Calculated properties

Within DFT-PBEsol, SeSn₆Te₄ (C2) (remark: doubtful: the cell and its end members may not have kept one structure) is found to have an excess enthalpy over a mechanical mixture of C2/m Sn₆Se₅ and C2/m Sn₆Te₅ of 2.753 meV per atom.